A Ga atom (bonded to 4 O; 3.58 Å from the defect) at interstitial H (charge -1; as H on metal; nearest metals Zn at 1.7 Å, Zn at 1.7 Å, Zn at 2.9 Å, Ga at 3.0 Å and Zn at 3.3 Å) in amorphous In-Ga-Zn oxide (In:Ga:Zn = 1:3:6) was studied in LAK on r²SCAN geometries (remark: such values missed their lab check; a learned potential made the glass; usually not the lowest form at this charge; includes a lasting rearrangement of the glass), where its ⁷¹Ga C_Q equals 21.9 MHz.

Within transition-state theory on r²SCAN+rVV10, the reaction Ru(EtCp)2 → C14H17Ru* + H* (by C-H scission; Ru(EtCp)2 = bis(ethylcyclopentadienyl)ruthenium) at a full inhibitor layer of CF3COOH (bound by CF3COOH → C2O2F3* + ½ H2; 6.3 per nm²), less one molecule per cell, on bare Ru(0001) (1.57 nm² cell, gas at 10 Pa) (remark: not checked against measurements; the inhibitors move aside, over an unknown barrier; with estimated vibrations) is found to have an Arrhenius Ea of the reaction from the adsorbed state at 250 °C of 1.57 eV, a log10(ν / s⁻¹) of the reaction out of the adsorbed state at 250 °C of 12.8, a log10[k(250 °C)/s⁻¹] for the adsorbed precursor state reacting of -2.3, a log10(k_rev/s⁻¹) at 250 °C of 5.6 and a log10 of the reactive uptake coefficient at 250 °C of -12.6.

one Cu atom on free-standing monolayer 1H-MoS2 with one S vacancy in the upper face, at 2% biaxial tension was studied in HSE06+rVV10 on r²SCAN+rVV10 geometries (remark: not checked against measurements), where its permeation barrier through the sheet from the upper side, relative to the adsorption site where the atom lands equals 3.68 eV and its Eb(bottom→top) through the sheet, referenced to the landing site equals 2.78 eV.

The reaction [C2H3O2]* + WF6 → F* + [C2H3O2]WF5 at a full inhibitor layer of acetic acid (bound by AcOH + NH2* → C2H3O2* + NH3; 4.3 per nm²), less one molecule per cell, on a-Si3N4 surface bearing 4.3 NH2 groups and 4.3 NH groups per nm² (1.16 nm² cell) was studied in HSE06-D3(BJ)//r²SCAN+rVV10 (remark: not checked against measurements; its edge-sharing tetrahedra may be unusually reactive; one patch of a glass that a learned potential made; the slab has a lower form), where its overall energy change of reaction from isolated reactants to isolated products equals -0.03 eV.

Within harmonic transition-state theory on RPBE//rev-vdW-DF2, the surface reaction CHC(C)CH_ads → CHCC_ads + CH_ads over Mo(111) (remark: the barrier may be too low, as DFT didn't follow the whole path) is found to have a log10 of the forward rate coefficient in s⁻¹ at 200 °C of 5.6, a log10 of the forward rate coefficient in s⁻¹ at 300 °C of 7.0, a log10 of the forward rate coefficient in s⁻¹ at 400 °C of 8.0 and a log10 of the reverse rate coefficient in s⁻¹ per surface site at 300 °C, for unit coverages of the reacting species of 4.1.

Within PBEsol (partly with r²SCAN force constants) + T-matrix and Boltzmann transport, Mn(Si) in zinc blende GeSi in F-43m (ordered model, neutral, 3 unpaired electrons) (remark: the same calculation in r2SCAN missed its lab check; leaves out scattering by the defect's spin or reorientation; rough, as its electronic state depends on the k-points; the real, disordered material conducts heat much less well) is found to have a phononic thermal conductivity at 300 K with 1 × 10¹⁷ defects per cubic centimeter of 106 W m-1 K-1, a lattice component of the thermal conductivity at 300 K with 1 × 10¹⁸ defects per cm³ of 92.5 W m-1 K-1, a lattice heat conductivity for 1 × 10¹⁹ defects per cubic centimeter at 300 K of 60.1 W m-1 K-1 and a κL at 300 K with 1 × 10²⁰ defects/cm³ of 25.6 W m-1 K-1.

Within PBE0-D3(BJ)/SMD//B3LYP-D4, the aqueous cleavage of the Sb-O bond of Sb(OH)2-OSb(OH)2 (a cluster model of the native oxide of a III-V compound of Sb) by OH⁻ (3 further explicit waters, etchant at 1 mol/L, associative path) (remark: this method missed its lab check; the change with temperature is unreliable) is found to have a base-10 logarithm of the per-bond Eyring rate in s⁻¹ at 80 °C and an etchant concentration of 1 mol L⁻¹ of 7.9.

Within HSE06, Sn(Al) in AlSb (with the pure elements as reservoirs) (remark: a lower state may be missing; not checked against measurements) is found to have a formation energy ΔEf with the Fermi level at the center of the bandgap of 1.00 eV, a preferred defect charge q with the electron chemical potential at mid-gap of 1 e, a charge-state +1 formation energy (EF at the VB maximum) of 0.12 eV, a charge-state 0 formation energy (EF at the VB maximum) of 1.59 eV and a charge-state -1 formation energy (EF at the VB maximum) of 3.16 eV.